Calculated properties

We ran PBE0-D3(BJ)//ωB97X-D3(BJ) on the MoI + I⁻ channel of DEA to gaseous MoI2 (remark: not checked against measurements) and found that its thermochemical threshold energy at 0 K is -0.39 eV.
We ran LAK on r2SCAN geometries on an O atom (bonded to 2 In, 1 Ga and 1 Zn; 3.10 Å from the defect) at an O vacancy holding one H (charge +1; as H on metal; the missing O was bonded to 2 In and 1 Ga; nearest metals Ga at 1.9 Å, In at 2.1 Å, In at 2.7 Å, In at 3.5 Å and In at 3.6 Å) in non-crystalline InGaZnO4 (remark: such values missed their lab check; a learned potential made the glass) and found that its quadrupole coupling C_Q of ¹⁷O is 2.00 MHz.
When layered hexagonal (held flat) GaN with Sc on 33.3% of the cation sites (clamped to the wurtzite phase's (0001) plane at -3% biaxial strain, one quasi-random Ga32Sc16N48 cell) is calculated with PBEsol (remark: not checked against measurements), the lattice constant a is 3.200 Å and the lattice constant c is 5.651 Å.
When the gas-phase reaction Al(Me-amd)(C2H5)2 → Al(Me-amd)(C2H5)(CH2) + CH3 (Me-amd: N,N'-dimethylacetamidinate) is calculated with a collision-limit estimate on PBE0-D3(BJ) with Lindemann falloff (remark: not checked against measurements), the log10 of an upper bound on the rate constant in s⁻¹ (300 °C, in 100 Pa of N2) is -11.8.
When the reaction Hf(NMe2)4 → C8H23HfN4* + H* (by C-H scission; Hf(NMe2)4 = tetrakis(dimethylamido)hafnium) at a full inhibitor layer of 1,2,4-triazole (bound by triazole → C2H3N3*; 2.7 per nm²) on pristine W(110) (1.48 nm² cell) is calculated with rev-vdW-DF2//r2SCAN+rVV10 (remark: not checked against measurements), the transition-state energy (relative to the separated reactants) is -0.87 eV, the activation barrier (from the adsorbed state) is 0.29 eV, the shift of the transition-state energy by the inhibitor (inhibited less uninhibited surface, each at its best site) is 2.17 eV and the reaction energy (from the separated reactants to the adsorbed products) is -1.38 eV.
When one impact of a neutral 5 eV Cl atom on rearranged form of amorphous SiO2 with F (incident along the normal, aimed at a point 0.1 Å from the highest Si atom, on a line that passes 0.89 Å from F 0.8 Å above the top and 0.10 Å from Si 0.4 Å below the top, slab at 0 K, at the moment of the greatest force on the projectile) is calculated with r2SCAN+rVV10 on r2SCAN geometries (remark: not checked against measurements; one trajectory, not a mean; a learned potential made the glass), the potential energy (relative to the slab at rest and the projectile far away) is 1.54 eV.
We ran RPBE on CoSi2 [Fm-3m] (fluorite-type structure, under a constant hydrostatic pressure of 4 GPa, in tension along [100], other stresses relaxed, stress and strain counted from the hydrostatic state) (remark: past the first instability in r2SCAN) and found that its true tensile stress (at 60% tensile strain) is 39.0 GPa, its true tensile stress (at 62.5% tensile strain) is 39.0 GPa, its true tensile stress (at 65% tensile strain) is 38.8 GPa, its true tensile stress (at 67.5% tensile strain) is 38.5 GPa and its true tensile stress (at 70% tensile strain) is 38.2 GPa.
We ran DD-PBE0 on HSE06 geometries on a vacancy of O next to a vacancy of Zr in monoclinic ZrO2 [P21/c] (charge -3, spin 1/2, on the O site with 3 Zr at a mean 2.09 Å, about C1 symmetry, nucleus: O with 4 Zr at 2.12 to 2.28 Å, 4.93 Å from the atom with the most spin) (remark: the sign means little, as η is near 1) and found that its quadrupole coupling eQVzz/h of ¹⁷O is -0.79 MHz.
When amorphous Zr41Si11N48 with one added Mo atom (relaxed from the largest voids, mean over sites) is calculated with RPBE on r2SCAN geometries (remark: the same calculation in r2SCAN missed its lab check; a learned potential made the glass; the electronic state varies in some hops; the glass settled further at some sites; single hops understate the barrier to diffusion), the barrier of the easiest single hop is 1.46 eV and the solution energy at the easiest hop's saddle (against bulk Mo) is 2.73 eV.
When the reaction 3 Ir(Me-amd)(CO)2(g) + 5/3 Si3H8(g) → Ir3Si5(s) + 3 CH3CHNCH3(g) + 3 HCN(g) + 6 CO(g) + 49/6 H2(g) (Me-amd: N,N'-dimethylacetamidinate) is calculated with ωB97M(2) with measured sublimation enthalpies and rev-vdW-DF2's formation energy of the solid (remark: the same calculation in ωB97M-V missed its lab check), the reaction enthalpy at 298 K is 1.78 eV.
We ran r2SCAN with a full core hole on an O atom (neighbours Zn at 1.94 Å (which has 5 O), In at 2.08 Å (5 O), In at 2.16 Å (6 O)) in non-crystalline In-Zn oxide of metal composition In:Zn = 1:3 (defect-free, quenched sample 2, 1 eV broadening, energy scale calibrated to ZnO's measured peak) (remark: such values missed their lab check; a learned potential made the glass) and found that its onset of the O K-edge absorption (where the cross-section reaches 0.25 Mb) is 531.46 eV, its centroid of the O K-edge absorption (over 528 to 548 eV) is 538.12 eV, its peak energy of the O K-edge absorption (1st of 3 peaks) is 533.2 eV, its peak energy of the O K-edge absorption (2nd of 3 peaks) is 535.3 eV and its peak energy of the O K-edge absorption (3rd of 3 peaks) is 545.8 eV.
When gaseous Cr(PF3)2 (name: bis(trifluorophosphine)chromium) is calculated with binary-encounter-Bethe (BEB) theory on Hartree-Fock orbitals with an ωB97M-V threshold (remark: not checked against measurements; Hartree-Fock's electronic state may differ from DFT's), the total electron-impact ionization cross section at 50 eV is 11.3 Å², the total electron-impact ionization cross section at 70 eV is 13.1 Å², the total electron-impact ionization cross section at 100 eV is 13.8 Å², the total electron-impact ionization cross section at 200 eV is 12.6 Å², the total electron-impact ionization cross section at 500 eV is 8.30 Å² and the total electron-impact ionization cross section at 1000 eV is 5.29 Å².